Within PBE0-D3(BJ)//ωB97X-D3(BJ), vapor-phase Rh(OAc) splitting into one rhodium atom and OAc (remark: not checked against measurements; a ground state's spin is unsure; an atom's spin-orbit lowering may be too small) is found to have a bond dissociation energy at 0 K of 3.38 eV.
a free-standing (110) slab of nonpolar orthorhombic (Pbcn) Hf0.5Zr0.5O2 with 4 cation layers (indexed with a = 5.0 Å, b = 5.7 Å, c = 5.2 Å, alternating Hf/Zr layers, no adsorbates) was studied in r2SCAN+rVV10 (remark: not checked against measurements), where its mean cation Bader charge in cation layer 1 (counted from the surface, mean of both faces) equals 2.63 e and its mean cation Bader charge in cation layer 2 (counted from the surface, mean of both faces) equals 2.68 e.
Within HSE06 hybrid DFT, V_O + 2 F near the a-HfO2/a-SiO2 interface (in the amorphous HfO2, 1.2 Å away from interface 1) (remark: one site in one model; includes a wider rearrangement of the stack; not checked against measurements) is found to have a binding energy (positive if bound) relative to 2 free F atoms (charge 0 before and after) of 11.89 eV and a binding energy (positive if bound) relative to 2 free F atoms (Fermi level at the CBM of amorphous HfO2) of 11.89 eV.
the reaction Ru(CH3)Cp(CO)2* + H* → Ru(CH3)(CO)2* + CpH* on Ru(0001) was studied in harmonic transition-state theory on r2SCAN+rVV10//rev-vdW-DF2 (remark: the same calculation in rev-vdW-DF2 missed its lab check on barriers; only an estimate, as no saddle converged), where its log10 of the forward rate constant in s⁻¹ (200 °C, per site at unit coverages) equals 2.8, its log10 of the forward rate constant in s⁻¹ (300 °C, per site at unit coverages) equals 4.8, its log10 of the forward rate constant in s⁻¹ (400 °C, per site at unit coverages) equals 6.1 and its log10 of the backward rate constant in s⁻¹ (300 °C, per site at unit coverages) equals 1.4.
Within RPBE//rev-vdW-DF2, the reaction SiI3CH3* → CH3* + SiI3* on Si-terminated PtSi(011) (axes b < a < c) (remark: only an estimate, as no saddle converged; further bonds break past the saddle; the reactant is unbound in this method, so this means little) is found to have an activation barrier from the adsorbed reactant of 1.27 eV.
an extra Ca atom in amorphous SiOₓ with x = 1.5 (Fermi level at the middle of the band gap) was studied in r2SCAN+rVV10 on r2SCAN geometries (remark: not checked against measurements; the glass is a bond-switching model; charge or spin leaves the guest in some cells), where its most stable charge state equals 1 e.
An In atom (with a share of the trapped electrons; neighbours O at 2.20, 2.28, 2.29 and 2.31 Å; nearest metal Zn at 2.73 Å; 1.7 Å from the defect) at an O vacancy holding one H (charge -1; as H on metal; the missing O was bonded to 3 In and 1 Zn; nearest metals In at 1.7 Å, Zn at 2.0 Å, Zn at 2.2 Å, Zn at 2.7 Å and Zn at 3.0 Å) in amorphous In-Zn oxide (In:Zn = 1:3) was studied in r2SCAN ΔSCF (remark: not checked against measurements; a learned potential made the glass; it may ionize in a larger cell; metals trap two of the electrons, and in HSE06 such forms are almost never as stable as charge +1; without the cell's charged background, about 0.2 eV higher per unit of positive charge), where its core-level In 3d binding-energy shift (relative to its element's mean in the defect-free film) equals -0.30 eV.
Within r2SCAN meta-GGA, an O atom (bonded to 2 In and 2 Zn at 1.94 to 2.10 Å) in amorphous InGaZnO_x (In/Ga/Zn molar ratio 2/1/1) (defect-free, melt-quenched sample 4) (remark: such values missed their lab check; a learned potential made the glass) is found to have a quadrupole coupling C_Q of ¹⁷O of 1.67 MHz and a field-gradient asymmetry η of 0.69.